First-principles data

formula	symmetry	system	functional	volume that one added Sc atom takes up [Å³]	change of the cell's net moment with one Sc atom added [μB]
Sc5S7	C2/m, No. 12	native Sc interstitial	r2SCAN meta-GGA	21.9	1.4